Computed values

Within HSE06 hybrid DFT, Sc6WO12 in R-3, #148 (temperature: 300) is found to have a lattice thermal conductivity along c at 300 K by the Boltzmann equation in HSE06 of 6.81 W/(m K). Within perturbation theory (r2SCAN), ZnGa2S4 in P-42m is found to have an electronic permittivity, as AMSET was given it of 5.6.